Compound; Space group; Case; Method; Surface energy per unit area [J m⁻²]
Na2Si2O5; P21/c, #14; (10-2) surface, Na-terminated, with 2 O beneath; DFT-r2SCAN; 1.33
InKP2O7; P21/c, #14; (001) surface, terminated by half a plane of O, with O beneath; DFT-r2SCAN; 0.55
EuGe2; Cmmm; (110) surface, ending in half a plane of Eu over Ge; DFT-r2SCAN; 0.74
Zr2Bi5O12; C2/m, #12; (20-1) surface, terminated by half a plane of Bi, with Bi and 2 O beneath; DFT-r2SCAN; 0.51